Crystal  Case  Theory  Remark  Segregation energy E_seg (zero: solute substituting in bulk IrAl, negative: bound) [eV]
Mo_Ir at the Σ3 (112)[1-10] STGB in CsCl-type IrAl  substituting on the most compressed Ir site, one solute atom per 0.88 nm²  r²SCAN  not checked against measurements  0.41